| crystal | space group | case | experiment | theory | remark | result |
|---|---|---|---|---|---|---|
| Al7InSb7As | Cm | - | - | PBEsol | doubtful | electron effective mass 0.16 m_e |
| CuAl3 | R-3m | (11-20) surface, 8.5 Å film | - | PBE | - | density of states within about 0.2 eV of the Fermi level 0.332 states/eV per atom |
| ZnCdSn2O6 | R3 | - | - | PBE | doubtful: it includes the strain energy of another functional's geometry | formation energy -1.3 eV/atom |
| ferroelectric sodium nitrite | - | (010) surface plane, film thickness 5.5 Å | bulk NaNO2 (Imm2): optical gap = 3.14 eV (single crystal, 298 K, approximate, optical absorption edge) | HSE06@PBE | - | theoretical smallest direct gap 4.539 eV |
| Ta4CoNi | I422 | - | - | PBE | - | volume 16 Å³/atom |
| Ga2NP | P3m1 | (11-20) surface plane, film thickness 7.0 Å | - | r2SCAN | - | electron affinity 4.1 eV |
| C54 titanium disilicide | - | (010) surface plane, film thickness 10.2 Å | - | PBE | - | density of states within about 0.2 eV of the Fermi level 0.569 states/eV per atom |
| zinc-blende SiGe | F-43m | neutral silicon-on-germanium antisite defect (Si_Ge), 32-atom simulation cell, Ge-rich chemical potentials | - | PBE | doubtful: it includes the strain energy of another functional's geometry | formation energy -0.2 eV |